With r²SCAN, we obtain for distrontium nitride (R3̄m, rhombohedral) (lattice parameters set to Ca₂N values) a nearest-neighbor distance averaged over all atoms of 2.490 Å and an average distance from the Sr site to its 3 nearest neighbors of 2.490 Å.